Calculated properties

YAg5 (space group F-43m), In substituting for Ag (6-fold site), 1 in 20 by GGA-PBEsol -> density of states within about 0.4 eV of the Fermi level 0.459 states/eV per atom
intermetallic VCo<sub>3</sub> (space group Pm-3m) by rev-vdW-DF2 -> density of states within about 0.4 eV of the Fermi level 0.978 states/eV per atom
D022 TiAl3 (space group I4/mmm), Sc substituting for Al (site 1 of 2), 1 in 27 by HSE06 -> density of states within about 0.4 eV of the Fermi level 0.389 states/eV per atom
intermetallic Ti<sub>3</sub>VCo<sub>4</sub> (space group P4/mmm) by v2-sregTM -> density of states within about 0.4 eV of the Fermi level 0.760 states/eV per atom, spin polarisation near the Fermi level 63.25 %, largest spin moment on one atom 1.227 μB
intermetallic ScGaAl (space group P-6m2), germanium substitutional on gallium (Ge<sub>Ga</sub>), 1 in 12 by HISS -> density of states within about 0.4 eV of the Fermi level 0.277 states/eV per atom
TaMo4Se10 (space group P1) by HSE06+D3(BJ) -> density of states within about 0.4 eV of the Fermi level 0.242 states/eV per atom
intermetallic ZrNbW<sub>4</sub> (space group F-43m), scandium substitutional on zirconium (Sc<sub>Zr</sub>), 1 in 4 by r²SCAN -> density of states within about 0.4 eV of the Fermi level 0.455 states/eV per atom
Ag4Al3 (space group Cm) by GGA-PBEsol -> density of states within about 0.4 eV of the Fermi level 0.290 states/eV per atom
MnPt2Cu5 (space group Pbam) by GGA-PBEsol -> density of states within about 0.4 eV of the Fermi level 0.372 states/eV per atom, largest spin moment on one atom 3.657 μB
Hf<sub>4</sub>BiAsP<sub>2</sub> (space group P-6m2), tantalum substitutional on hafnium (Ta<sub>Hf</sub>) (3-fold site), 1 in 16 by GGA-PBEsol -> density of states within about 0.4 eV of the Fermi level 0.255 states/eV per atom
CaY<sub>2</sub>Au<sub>2</sub>CuIn<sub>3</sub> (space group Cm), platinum substitutional on gold (Pt<sub>Au</sub>), 1 in 6 by r²SCAN -> density of states within about 0.4 eV of the Fermi level 0.457 states/eV per atom
Ti2Co (space group Fd-3m) by MS1 -> density of states within about 0.4 eV of the Fermi level 1.089 states/eV per atom
CsCl-type YbIn by AM05+U -> density of states within about 0.4 eV of the Fermi level 0.453 states/eV per atom
intermetallic YIn<sub>6</sub> (space group P4/nbm) by GGA-PBEsol -> density of states within about 0.4 eV of the Fermi level 0.276 states/eV per atom, shear modulus (Hill average) 20.52 GPa, Young's modulus (Hill average) 54.69 GPa, elastic constant C11 73.51 GPa, elastic constant C12 44.69 GPa, elastic constant C13 35.14 GPa
intermetallic TaNbCo<sub>5</sub>Ni (space group P4/mmm), iron substitutional on cobalt (Fe<sub>Co</sub>) (next to 8 Co and 4 Nb), 1 in 20 by r2SCAN+rVV10 -> density of states within about 0.4 eV of the Fermi level 0.499 states/eV per atom, spin polarisation near the Fermi level -66.00 %, net spin moment of the cell 11.52 μB, largest spin moment on one atom 2.247 μB
intermetallic Ag<sub>3</sub>Al<sub>5</sub> (space group P2/m), neutral aluminum vacancy defect (v<sub>Al</sub>) (next to 4 Ag and 8 Al), 32-atom cell by r²SCAN -> density of states within about 0.4 eV of the Fermi level 0.322 states/eV per atom
strontium copper iron arsenide Sr<sub>3</sub>Cu<sub>2</sub>Fe<sub>2</sub>As<sub>4</sub> (space group P-3m1), neutral arsenic-on-iron antisite (As<sub>Fe</sub>), 33-atom cell by r2SCAN+rVV10 -> density of states within about 0.4 eV of the Fermi level 0.305 states/eV per atom, spin polarisation near the Fermi level -21.10 %, net spin moment of the cell 16.25 μB, largest spin moment on one atom 3.191 μB
In<sub>8</sub>Bi<sub>4</sub>Se<sub>3</sub>S (space group C222) by r2SCAN+rVV10 -> density of states within about 0.4 eV of the Fermi level 0.299 states/eV per atom
rhombohedral Ag₂RhCl₆ (space group R-3), neutral Rh-on-Ag antisite (Rh_Ag), cell size N_atoms = 36 by GGA-PBEsol -> density of states within about 0.4 eV of the Fermi level 0.631 states/eV per atom
Ta2V3Sn (space group P63/mmc), Ga substituting for Sn, 16.7% Ga by GGA-PBEsol -> density of states within about 0.4 eV of the Fermi level 1.088 states/eV per atom
chromium manganese carbide CrMn<sub>2</sub>C (space group Cmcm), neutral interstitial oxygen (O<sub>i</sub>), 24-atom cell by LDA -> density of states within about 0.4 eV of the Fermi level 0.907 states/eV per atom
intermetallic FeNiZn<sub>2</sub> (space group P4/mmm) by r2SCAN+rVV10 -> density of states within about 0.4 eV of the Fermi level 0.484 states/eV per atom, spin polarisation near the Fermi level -37.69 %, largest spin moment on one atom 2.799 μB
intermetallic TiAu<sub>4</sub> (space group C2/m) by vdW-DF-cx -> density of states within about 0.4 eV of the Fermi level 0.743 states/eV per atom
intermetallic Sc<sub>6</sub>PtSn<sub>2</sub> (space group P31m), gallium substitutional on tin (Ga<sub>Sn</sub>), 1 in 12 by r²SCAN -> density of states within about 0.4 eV of the Fermi level 1.121 states/eV per atom
Mg9In2Al (space group P4/mmm), Ga substituting for Mg (site 1 of 4), 1 in 36 by GGA-PBEsol -> density of states within about 0.4 eV of the Fermi level 0.401 states/eV per atom
manganese aluminum silicide MnAl<sub>2</sub>Si (space group P6<sub>3</sub>/mmc), iron substitutional on aluminum (Fe<sub>Al</sub>), 1 in 16 by GGA-PBEsol -> density of states within about 0.4 eV of the Fermi level 0.521 states/eV per atom, spin polarisation near the Fermi level -3.40 %, net spin moment of the cell 3.539 μB, largest spin moment on one atom 2.070 μB
intermetallic Sc<sub>2</sub>HfZr<sub>4</sub>Ti (space group P4/mmm) by WC -> density of states within about 0.4 eV of the Fermi level 1.526 states/eV per atom
Al<sub>5</sub>BN<sub>3</sub>As<sub>3</sub> (space group P3m1), oxygen substitutional on nitrogen (O<sub>N</sub>) (site 1 of 3), 1 in 12 by r2SCAN+rVV10 -> density of states within about 0.4 eV of the Fermi level 0.106 states/eV per atom
TiMo3S2Se6 (space group Cm), As substituting for S (next to 3 Mo), 1 in 4 by r2SCAN+D3(BJ) -> density of states within about 0.4 eV of the Fermi level 0.415 states/eV per atom
ZrSnTeS3, sheet by r²SCAN -> density of states within about 0.4 eV of the Fermi level 0.172 states/eV per atom
Ca2PdAu (space group P4/mmm), Cd substituting for Ca, 1 in 16 by N12 -> density of states within about 0.4 eV of the Fermi level 0.442 states/eV per atom
Nb4Mn5Al (space group P4/mmm), neutral Nb-on-Al antisite, 40-atom cell by r²SCAN -> density of states within about 0.4 eV of the Fermi level 0.522 states/eV per atom